{"compound": "fifth transition state in the aqueous cleavage of the Si-N bond of Si(NH2)2F-NHSiH3 (a cluster model of silicon nitride) by HF2⁻", "system": "4 further explicit waters, etchant at 1 mol/L, associative path; at this point: H transfer", "method": "ωB97M-V/SMD//B3LYP-D4", "WBI(Si–N_leaving)": 0.38, "intrinsic atomic orbital partial charge on the central silicon atom [e]": 1.85, "leaving N atom charge (IAO) [e]": -0.92}
{"compound": "gaseous Cd(OH)", "system": "name: hydroxocadmium", "method": "ωB97M-V//ωB97X-D3(BJ)", "Cd 5s character of the added electron's orbital in the geometry-optimised anion [%]": 66, "O 2p character of the added electron's orbital in the geometry-optimised anion [%]": 21, "excess-electron orbital weight outside the occupied free-atom shells (relaxed anion) [%]": 10, "RMS radius of the excess-electron orbital in the relaxed anion [Å]": 2.2}
{"compound": "layered hexagonal AlN co-doped with 16.7 cat% Ca and 16.7 cat% Zr, held flat", "system": "σ = 0, single SQS configuration, Al32Ca8Zr8N48", "method": "r2SCAN+rVV10", "remark": "not checked against measurements", "lattice parameter a [Å]": 3.480, "c [Å]": 4.419}
{"compound": "gaseous [ZnCl(OtBu)]2", "method": "PBE0-D3(BJ)", "distance from the central Zn to the ligand Cl atom [Å]": 2.105, "min. d(Zn-O) (central atom–ligand) [Å]": 1.911, "r_max(Zn–O), central atom to ligand [Å]": 1.925, "q_IAO of the central Zn [e]": 1.43, "Bader charge of the central Zn atom [e]": 1.24, "intramolecular distance between the two central atoms [Å]": 2.878}
{"compound": "gaseous W(NtBu)2H(NMe2)", "method": "PBE0-D3(BJ)", "min. d(W-N) (central atom–ligand) [Å]": 1.751, "r_max(W–N), central atom to ligand [Å]": 1.945, "distance from the central W to the ligand H atom [Å]": 1.721, "q_IAO of the central W [e]": 1.32, "Bader charge of the central W atom [e]": 2.35}
{"compound": "gaseous CuCl(C2Me2)", "system": "name: (2-butyne)chlorocopper", "method": "B2GP-PLYP-D3(BJ)//ωB97X-D3(BJ)", "remark": "not checked against measurements", "electron affinity (adiabatic) [eV]": 0.42, "vertical detachment energy of the anion [eV]": 2.24}
{"compound": "an isolated pair of neutral Fe and Tc atoms", "system": "lowest electronic state found, classical scattering by the repulsive part of the potential, by centre-of-mass energy", "method": "scalar-relativistic r2SCAN", "remark": "not checked against measurements", "momentum-transport cross section for collisions at 100 eV [Å²]": 3.55, "momentum-transport cross section for collisions at 300 eV [Å²]": 2.33, "momentum-transport cross section for collisions at 1000 eV [Å²]": 1.35, "momentum-transport cross section for collisions at 3000 eV [Å²]": 0.722}
{"compound": "fcc Ir", "space_group": "Fm-3m", "system": "interstitial He, in the lowest form on its migration path", "method": "r²SCAN", "remark": "the same calculation in PBEsol missed its lab check", "defect relaxation volume [Å3]": 7.5}
{"compound": "Be/W co-substituted rutile TiO2 (1 Be and 1 W per 8 f.u., each replacing one Ti)", "system": "most stable configuration found, cell and ions fully relaxed, P1 symmetry, ideal rutile axes (a ≤ b)", "method": "PBEsol on r2SCAN+rVV10 geometries", "remark": "this method missed its lab check; the rutile cell is partly reconstructed", "aa component of the electronic dielectric tensor": 6.36, "high-frequency dielectric constant along b": 6.39, "optical permittivity ε_∞ along c": 6.79}
{"compound": "additional ruthenium atom in the amorphous Si4O5N2 matrix", "system": "charge state +3, E_F at midgap, averaged over the lowest-energy site of each cell", "method": "PBEsol on r2SCAN geometries", "remark": "not checked against measurements; a learned potential made the glass", "formation energy in the Ru-rich limit (bulk Ru reference) [eV]": 8.73, "solution energy (atomic Ru reference) [eV]": 0.96}
{"compound": "Rh(acac)3 adsorbed on Si-terminated MnP-type RhSi(011) (axes b < a < c)", "system": "acac: acetylacetonate", "method": "optB88-vdW//rev-vdW-DF2", "remark": "the same calculation in rev-vdW-DF2 missed its lab check", "E_ad (negative = bound) [eV]": -1.85, "formation energy taking Rh(s), CH4(g), H2O(g) and H2(g) as the reference states [eV]": 14.28}
{"compound": "CHCHCC* → C2H2* + C2* on Al/Ir-terminated IrAl(110)", "method": "optB88-vdW//rev-vdW-DF2", "remark": "the same calculation in rev-vdW-DF2 missed its lab check", "E_TS − E_IS, with the adsorbed reactant as initial state [eV]": 1.39}
{"compound": "bond cleavage in Ta(NH)F2* yielding TaNF2* + H* on ε-TaN(10-11) terminated by N atoms", "method": "rev-vdW-DF2", "remark": "this method puts whole depositions too far uphill", "reaction energy with each species adsorbed separately [eV]": -0.87}
{"compound": "an isolated pair of neutral Ru and I atoms", "system": "lowest electronic state found, the interaction energy over the bare nuclei's repulsion", "method": "scalar-relativistic r2SCAN", "remark": "not checked against measurements", "interatomic screening function at 0.35 Å separation": 0.0921, "interatomic screening function at 0.4 Å separation": 0.0726, "interatomic screening function at 0.45 Å separation": 0.0590, "interatomic screening function at 0.5 Å separation": 0.0488, "interatomic screening function at 0.6 Å separation": 0.0335, "interatomic screening function at 0.7 Å separation": 0.0225}
{"compound": "tungsten adatom on graphene", "method": "PBEsol", "remark": "the same calculation in r2SCAN+rVV10 missed its lab check on metal adatoms; functionals disagree on its spin", "adatom adsorption energy, E_ads = E(slab+atom) − E(slab) − E(atom) [eV]": -1.029}
{"compound": "gaseous SeOF2", "system": "name: difluorooxoselenium", "method": "binary-encounter-Bethe (BEB) theory on Hartree-Fock orbitals with an ωB97M-V threshold", "remark": "not checked against measurements", "σ_ion (total, electron impact, 200 eV) [Å²]": 5.36, "σ_ion (total, electron impact, 500 eV) [Å²]": 3.48, "σ_ion (total, electron impact, 1000 eV) [Å²]": 2.20}